Simulation summary

PET-OMat-S (machine-learned potential) predicts that a neutral missing sulfur atom (site 6 of 8) in ordered ZrW0.5Mo0.5S4 [Pm] (24-atom cell, from the pure elements) (remark: doubtful: it includes the strain energy of another functional's geometry) has a defect formation enthalpy ΔHf of 2.13 eV.
LDA gives a neutral boron interstitial in Y2Rh3Si [R-3m] (24-atom cell, from the pure elements) (remark: doubtful: it includes the strain energy of another functional's geometry) a defect formation enthalpy ΔHf of 1.00 eV.
HSE predicts that a neutral antimony antisite on the tellurium site (site 1 of 5) in TlGe3SbTe5 [Cm] (30-atom cell, from the pure elements) (remark: doubtful: it includes the strain energy of another functional's geometry) has a defect formation enthalpy ΔHf of 0.99 eV.
vdW-DF2 predicts that a neutral missing zinc atom (next to 4 Ir and 8 Zn) in IrAu2Zn5 [C2/m] (32-atom cell, from the pure elements) (remark: doubtful: it includes the strain energy of another functional's geometry) has a defect formation enthalpy ΔHf of -1.33 eV.
HSE predicts that a neutral aluminum antisite on the yttrium site in YSc2RhAl3Si2 [Amm2] (36-atom cell, from the pure elements) (remark: doubtful: it includes the strain energy of another functional's geometry) has a defect formation enthalpy ΔHf of 2.51 eV.
r2SCAN+rVV10 gives a neutral missing iron atom (7-fold site) in Sc3Fe7Ga2 [C2/m] (36-atom cell, from the pure elements) (remark: doubtful: it includes the strain energy of another functional's geometry) a defect formation enthalpy ΔHf of 2.17 eV.
TM gives a neutral missing tantalum atom (site 1 of 2) in Ti3Ta2Nb2Ru7 [Pm] (28-atom cell, from the pure elements) (remark: doubtful: it includes the strain energy of another functional's geometry) a defect formation enthalpy ΔHf of 2.58 eV.
LDA predicts that a neutral carbon interstitial in YNi3AlB [P6/mmm] (36-atom cell, from the pure elements) (remark: doubtful: it includes the strain energy of another functional's geometry) has a defect formation enthalpy ΔHf of 1.72 eV.